DFT (r2SCAN) predicts that La₃HgN (Pm3̄m) has a formation energy per atom of -0.9 eV atom⁻¹. derived from a search for surface states (r2SCAN) predicts that TmAgS₂ (I4₁md) (remark: a learned potential puts a cut that couldn't be used 0.08 J/m² lower; 4f levels left out) has a surface-to-bulk band gap ratio (semilocal DFT) of 96 %. DFT (r2SCAN) gives the (110) facet of indium tellurate (P4₂/mnm) an ionization energy of 7.5 eV. DFT (r2SCAN) predicts that the (211) facet of Mg₈Ga₁₅AlSi₈As₃₂ (I4̄) (remark: may be polar) has a surface energy of 0.9 J m-2. DFT (r2SCAN) predicts that U₂Pt₂In (P4/mbm) has an atomic volume of 23 A^3/atom. DFT (r2SCAN) predicts that KSrP (Pnma) has a ΔE for the lowest-energy site swap of two unlike atoms of 0.64 eV. DFT (r2SCAN) gives the (100) surface of CuAu-ordered InGaSb2 (P-4m2) (remark: on the InSb side of (100), C next to In, O to In and Sb, at a higher saddle than the lowest, with the bond at 1.75 Å) a r2SCAN saddle-point energy for CO₂ dissociation of 1.81 eV. r2SCAN+rVV10 predicts that Ag₂PbHgTeSe₃ (Cm) has a bulk modulus of 38 GPa.